When ordered Ba0.5Sr0.5CuO2 (Amm2) is calculated with r2SCAN and HSE06 (remark: signs depend on the cell's orientation), the piezoelectric strain coefficient d15 is 2.5 pC/N, the piezoelectric strain coefficient d24 is -31.0 pC/N, the piezoelectric strain coefficient d31 is -0.8 pC/N, the piezoelectric strain coefficient d32 is 2.0 pC/N and the piezoelectric strain coefficient d33 is -1.3 pC/N.
When CaCu2GeS4 (I-42m) is calculated with DFT (r2SCAN) (remark: signs depend on the cell's orientation), the piezoelectric strain coefficient d14 is -12.3 pC/N and the piezoelectric strain coefficient d36 is -49.2 pC/N.
We ran DFT (r2SCAN) on AlGaSe4Zn (I-4) (remark: signs depend on the cell's orientation) and found that its piezoelectric strain coefficient d14 is 1.7 pC/N, its piezoelectric strain coefficient d15 is 0.3 pC/N, its piezoelectric strain coefficient d31 is 0.2 pC/N and its piezoelectric strain coefficient d36 is 2.4 pC/N.
When Bi2ZnPdO6 (R3) is calculated with DFT (r2SCAN) (remark: signs depend on the cell's orientation), the piezoelectric strain coefficient d11 is -13.8 pC/N, the piezoelectric strain coefficient d14 is -6.6 pC/N, the piezoelectric strain coefficient d15 is 83.5 pC/N, the piezoelectric strain coefficient d22 is 37.9 pC/N, the piezoelectric strain coefficient d31 is 1.9 pC/N and the piezoelectric strain coefficient d33 is 16.9 pC/N.
We ran r2SCAN+U and HSE06 on BaFe2O8P2 (P1) (remark: signs depend on the cell's orientation) and found that its piezoelectric strain coefficient d21 is -0.6 pC/N, its piezoelectric strain coefficient d22 is 0.4 pC/N, its piezoelectric strain coefficient d23 is -0.4 pC/N, its piezoelectric strain coefficient d24 is -7.6 pC/N, its piezoelectric strain coefficient d25 is -0.5 pC/N and its piezoelectric strain coefficient d26 is 5.3 pC/N.
We ran r2SCAN+U and HSE06 on Sr3LaMnCrO8 (Amm2) (remark: signs depend on the cell's orientation) and found that its piezoelectric strain coefficient d15 is 2.7 pC/N, its piezoelectric strain coefficient d24 is 2.2 pC/N, its piezoelectric strain coefficient d31 is 0.7 pC/N, its piezoelectric strain coefficient d32 is 0.4 pC/N and its piezoelectric strain coefficient d33 is -1.7 pC/N.
We ran r2SCAN+U and HSE06 on h-InMnO3 (P63cm) (remark: signs depend on the cell's orientation) and found that its piezoelectric strain coefficient d15 is 1.4 pC/N, its piezoelectric strain coefficient d31 is 1.3 pC/N and its piezoelectric strain coefficient d33 is -2.9 pC/N.
When O12Sc4Ti3 (P1) is calculated with DFT (r2SCAN) (remark: signs depend on the cell's orientation), the piezoelectric strain coefficient d21 is 4.6 pC/N, the piezoelectric strain coefficient d22 is 4.3 pC/N, the piezoelectric strain coefficient d23 is -4.2 pC/N, the piezoelectric strain coefficient d24 is -0.7 pC/N, the piezoelectric strain coefficient d25 is -5.4 pC/N and the piezoelectric strain coefficient d26 is -13.9 pC/N.
We ran DFT (r2SCAN) on K3B3O4(OH)4·2H2O (Cmc21) (remark: signs depend on the cell's orientation) and found that its piezoelectric strain coefficient d15 is -15.1 pC/N, its piezoelectric strain coefficient d24 is -13.5 pC/N, its piezoelectric strain coefficient d31 is -3.6 pC/N, its piezoelectric strain coefficient d32 is -1.8 pC/N and its piezoelectric strain coefficient d33 is 6.7 pC/N.
When Mg2AsN3 (Cmc21) is calculated with DFT (r2SCAN) (remark: signs depend on the cell's orientation), the piezoelectric strain coefficient d15 is -3.4 pC/N, the piezoelectric strain coefficient d24 is -1.5 pC/N, the piezoelectric strain coefficient d31 is -5.6 pC/N, the piezoelectric strain coefficient d32 is -6.3 pC/N and the piezoelectric strain coefficient d33 is 15.6 pC/N.
When kesterite-type Cu2S4SnZn is calculated with DFT (r2SCAN) (remark: signs depend on the cell's orientation), the piezoelectric strain coefficient d14 is -3.7 pC/N, the piezoelectric strain coefficient d15 is -0.9 pC/N, the piezoelectric strain coefficient d31 is -0.8 pC/N and the piezoelectric strain coefficient d36 is -4.8 pC/N.
We ran r2SCAN+rVV10 and r2SCAN on Se2TeZn3 (Cc) (remark: signs depend on the cell's orientation) and found that its piezoelectric strain coefficient d31 is 0.0 pC/N, its piezoelectric strain coefficient d32 is 0.0 pC/N, its piezoelectric strain coefficient d33 is 0.0 pC/N and its piezoelectric strain coefficient d35 is -0.1 pC/N.
We ran r2SCAN+U and PBEsol+U on La5Mo4O16 (P1) (remark: signs depend on the cell's orientation) and found that its piezoelectric strain coefficient d11 is 1.2 pC/N, its piezoelectric strain coefficient d12 is -0.2 pC/N, its piezoelectric strain coefficient d13 is -0.9 pC/N, its piezoelectric strain coefficient d14 is -0.2 pC/N, its piezoelectric strain coefficient d15 is -4.4 pC/N and its piezoelectric strain coefficient d16 is 0.8 pC/N.
We ran r2SCAN+U and HSE06 on Al3CrO6 (Pc) (remark: signs depend on the cell's orientation) and found that its piezoelectric strain coefficient d11 is 0.8 pC/N, its piezoelectric strain coefficient d12 is 0.8 pC/N, its piezoelectric strain coefficient d13 is -0.6 pC/N, its piezoelectric strain coefficient d15 is 0.4 pC/N, its piezoelectric strain coefficient d24 is -0.3 pC/N and its piezoelectric strain coefficient d26 is 2.3 pC/N.
When zinc blende MgSe (F-43m) is calculated with r2SCAN+rVV10 and r2SCAN (remark: signs depend on the cell's orientation), the piezoelectric strain coefficient d14 is 9.5 pC/N.
We ran DFT (r2SCAN) on CeHf7O16 (P1) (remark: signs depend on the cell's orientation) and found that its piezoelectric strain coefficient d11 is 2.8 pC/N, its piezoelectric strain coefficient d12 is -5.5 pC/N, its piezoelectric strain coefficient d13 is -1.6 pC/N, its piezoelectric strain coefficient d14 is 1.0 pC/N, its piezoelectric strain coefficient d15 is 3.7 pC/N and its piezoelectric strain coefficient d16 is -1.0 pC/N.
We ran DFT (r2SCAN) on Ba8Bi4O17 (P1) (remark: signs depend on the cell's orientation) and found that its piezoelectric strain coefficient d11 is -1.9 pC/N, its piezoelectric strain coefficient d12 is 2.8 pC/N, its piezoelectric strain coefficient d13 is -0.4 pC/N, its piezoelectric strain coefficient d14 is -1.4 pC/N, its piezoelectric strain coefficient d15 is -0.8 pC/N and its piezoelectric strain coefficient d16 is 0.7 pC/N.
We ran r2SCAN+rVV10 and PBEsol+U on MgMn3Te4 (P-4m2) (remark: signs depend on the cell's orientation) and found that its piezoelectric strain coefficient d15 is -5.1 pC/N and its piezoelectric strain coefficient d31 is -1.1 pC/N.
We ran r2SCAN+U and HSE06 on SrLaMnSbO6 (Pc) (remark: signs depend on the cell's orientation) and found that its piezoelectric strain coefficient d11 is -1.5 pC/N, its piezoelectric strain coefficient d12 is 0.3 pC/N, its piezoelectric strain coefficient d13 is 0.6 pC/N, its piezoelectric strain coefficient d15 is 0.7 pC/N, its piezoelectric strain coefficient d24 is -1.1 pC/N and its piezoelectric strain coefficient d26 is -1.2 pC/N.
We ran DFT (r2SCAN) on CrN2 (P-6m2) (remark: signs depend on the cell's orientation) and found that its piezoelectric strain coefficient d22 is -3.4 pC/N.
We ran DFT (r2SCAN) on Ag2CdS2Se2Si (C2) (remark: signs depend on the cell's orientation) and found that its piezoelectric strain coefficient d34 is -9.1 pC/N and its piezoelectric strain coefficient d36 is -11.5 pC/N.
When GaAlN2 (Pmc21) is calculated with DFT (r2SCAN) (remark: signs depend on the cell's orientation), the piezoelectric strain coefficient d15 is -2.9 pC/N, the piezoelectric strain coefficient d24 is -2.9 pC/N, the piezoelectric strain coefficient d31 is -1.6 pC/N, the piezoelectric strain coefficient d32 is -1.6 pC/N and the piezoelectric strain coefficient d33 is 3.3 pC/N.
When AgGaSiS4 (I-4) is calculated with DFT (r2SCAN) (remark: signs depend on the cell's orientation), the piezoelectric strain coefficient d14 is -6.0 pC/N, the piezoelectric strain coefficient d15 is -5.9 pC/N, the piezoelectric strain coefficient d31 is -0.2 pC/N and the piezoelectric strain coefficient d36 is -8.9 pC/N.
We ran DFT (r2SCAN) on Ag2Ba2F2STe (P4mm) (remark: signs depend on the cell's orientation) and found that its piezoelectric strain coefficient d15 is 2.6 pC/N, its piezoelectric strain coefficient d31 is -0.2 pC/N and its piezoelectric strain coefficient d33 is 0.4 pC/N.